Simulation summary

crystal	space group	case	functional	remark	result
niobium disilicide (NbSi₂)	P6₂22, No. 180	platinum diffusing interstitially	PBEsol on r2SCAN geometries	not checked against measurements	migration energy along [100] 1.52 eV; migration energy for three-dimensional diffusion 1.95 eV; formation energy of the highest transition state for Pt migration, referenced to bulk Pt 3.93 eV
bare Cu(100) slab	-	Cl atom (bonded to 4 Cu of the surface) of reacted SiCl4 (split into Cl3Si (on Cu) and Cl (on Cu)), coverage 0.99 × 10¹⁴ cm⁻²	PBEsol ΔSCF on r2SCAN+rVV10 geometries	not checked against measurements; other products may be lower	ΔBE(Cl 2p3/2) vs. Cl bonded to Si in SiCl₄(g) (adsorbate-free surface work function Φ added) -3.28 eV
gaseous Ni(vtms)(CO)2	-	name: dicarbonyl(vinyltrimethylsilane)nickel	binary-encounter-Bethe (BEB) theory on G0W0 levels//ωB97X-D3(BJ)	not checked against measurements	total cross section for ionization by electron impact at 10 eV 0.501 Å²; total cross section for ionization by electron impact at 12 eV 1.48 Å²; total cross section for ionization by electron impact at 15 eV 3.73 Å²; total cross section for ionization by electron impact at 20 eV 9.49 Å²; total cross section for ionization by electron impact at 30 eV 18.3 Å²; total cross section for ionization by electron impact at 50 eV 25.9 Å²
wurtzite-structure GaN containing 8.33 at.% strontium and 8.33 at.% tin relative to total cations	-	fully relaxed, single Ga₄₀Sr₄Sn₄N₄₈ SQS	HSE06	the same calculation in r2SCAN+rVV10 missed its lab check	ε∞ perpendicular to c 5.39; ε∞ parallel to c 5.53